With harmonic transition-state theory on r2SCAN+rVV10//rev-vdW-DF2, we obtain for the reaction CCHCH(O)CHCHC* → CCHCHC(O)CHC* + H* on Ru(10-15) (remark: the same calculation in rev-vdW-DF2 missed its lab check on barriers) a base-10 logarithm of the forward reaction rate constant in s⁻¹ at 200 °C of 2.8, a base-10 logarithm of the forward reaction rate constant in s⁻¹ at 300 °C of 4.7, a base-10 logarithm of the forward reaction rate constant in s⁻¹ at 400 °C of 6.1 and a log10(k$_{rev}$/s⁻¹) at 300 °C, per site at unit coverages of -3.8.

With harmonic transition-state theory on r2SCAN+rVV10//rev-vdW-DF2, we obtain for the elementary step CH$_3$Br* + * → CH$_3$* + Br* on Mo(111) (remark: the same calculation in rev-vdW-DF2 missed its lab check on barriers) a base-10 logarithm of the forward reaction rate constant in s⁻¹ at 200 °C of 11.8, a base-10 logarithm of the forward reaction rate constant in s⁻¹ at 300 °C of 11.9, a base-10 logarithm of the forward reaction rate constant in s⁻¹ at 400 °C of 12.0, a log10(k$_{rev}$/s⁻¹) at 300 °C, per site at unit coverages of -11.2 and a common logarithm of the reaction probability per molecule striking the surface from the gas at 300 °C of 0.0.